Compound; Space group; System; Theory; Remark; Result
niobium germanide NbGe₂; No. 181; (0001) surface plane, 6.8 Å thick; r2SCAN; -; work function Φ 4.3 eV
titanium nickel phosphide TiNiP; No. 62; (0 0 1) surface plane, 13.7 Å thick; r2SCAN; -; DOS within ~0.2 eV of E_F 0.825 states/eV per atom
intermetallic HfPd₂Au; No. 123; -; MACE-MPA-0 (machine-learned potential); -; compression modulus 164 GPa
Ag2PdSnF8; P-1; (110) surface, 11.2 Å film; vdW-DF2; -; electron affinity (EA) 6.0 eV
intermetallic Mn₃Co₅; No. 25; -; v2-sregTM; doubtful; "DOS within ~0.4 eV of E_F 1.141 states/eV per atom; spin polarization near the Fermi level -12.81 %; highest spin moment of any atom 1.592 Bohr magnetons"
scandium tin telluride ScSnTe; No. 129; (1 0 0) surface plane, 10.1 Å thick; HSE06; -; computed energy band gap 0.0 eV
palmierite-type K₂PbMo₂O₈; -; -; PBEsol; -; harmonic average of the effective mass of holes over crystal directions 0.989 mₑ
intermetallic Mg₄Pt₂PdAu; No. 166; neutral Au-on-Pt antisite (AuPt), 32-site supercell; r2SCAN; -; DOS within ~0.4 eV of E_F 0.307 states/eV per atom
CsIO₃; No. 31; (1 0 0) surface plane, 13.1 Å thick; PBEsol; -; E_surf 0.2 J m-2
intermetallic ZrTi₂Nb₆; No. 12; (0 0 1) surface plane, 14.0 Å thick; r2SCAN+SOC; -; E_surf 2.2 J m-2
intermetallic Hf₂MoIn; No. 123; (1 1 0) surface plane, 7.2 Å thick; PBEsol; -; DOS within ~0.2 eV of E_F 1.093 states/eV per atom
yttrium nickel boride Y₂Ni₃B₆; No. 65; (0 1 0) surface plane, 4.3 Å thick; LDA; -; computed energy band gap 0.0 eV
Sn3Ge3Se5Te; P1; neutral Te-on-Sn antisite (next to 5 Se and 1 Te), 36-atom cell; HSE06; -; computed electronic gap between occupied and empty levels 0.000 eV
intermetallic Ir₂Rh; No. 123; (1 0 1) surface plane, 10.5 Å thick; r2SCAN; -; computed energy band gap 0.0 eV
potassium gold phosphide K₂AuP; No. 63; Au-site Pb (PbAu), 1 out of 8; PET-MAD-S 1.6 (machine-learned potential); -; ΔE_sub 1.5 eV
Ti2VS3; P6322; -; r2SCAN; -; "DOS within ~0.4 eV of E_F 0.677 states/eV per atom; energy of mixing ΔE_mix (reference states: TiS and VS, both in space group P63/mmc) 1.788 meV per atom"